PET-OMAD-S (machine-learned potential) predicts that Sr2Ge [Fm-3m] has a Poisson's ratio (Hill average) of 0.281, a longitudinal speed of sound in a polycrystal of 3.251 km/s, a transverse speed of sound in a polycrystal of 1.794 km/s and an elastic Debye temperature of 180.2 K.
LDA gives Ra2ZnTeO6 [Fm-3m] a Poisson's ratio (Hill average) of 0.340.
WC gives GaNbO4 [F-43m] a Poisson's ratio (Hill average) of 0.413, a longitudinal speed of sound in a polycrystal of 6.628 km/s, a transverse speed of sound in a polycrystal of 2.555 km/s and an elastic Debye temperature of 293.2 K.
r²SCAN predicts that V7Ge [Pm-3] has a Poisson's ratio (Hill average) of 0.294, a longitudinal speed of sound in a polycrystal of 6.882 km/s, a transverse speed of sound in a polycrystal of 3.716 km/s and an elastic Debye temperature of 521.0 K.
r²SCAN predicts that Ge3P4 [P-43m] has a Poisson's ratio (Hill average) of 0.194, a longitudinal speed of sound in a polycrystal of 5.644 km/s, a transverse speed of sound in a polycrystal of 3.478 km/s and an elastic Debye temperature of 418.4 K.
PBEsol predicts that Cu2SbTe [Amm2] has a Poisson's ratio (Hill average) of 0.316, a longitudinal speed of sound in a polycrystal of 3.519 km/s, a transverse speed of sound in a polycrystal of 1.824 km/s and an elastic Debye temperature of 222.9 K.
PBEsol predicts that Fe6CoNi3 [Amm2] has a Poisson's ratio (Hill average) of 0.319, a longitudinal speed of sound in a polycrystal of 5.790 km/s, a transverse speed of sound in a polycrystal of 2.987 km/s and an elastic Debye temperature of 450.7 K.
PBEsol gives MgSiF6 [Fm-3m] a Poisson's ratio (Hill average) of 0.269, a longitudinal speed of sound in a polycrystal of 7.403 km/s, a transverse speed of sound in a polycrystal of 4.162 km/s and an elastic Debye temperature of 595.5 K.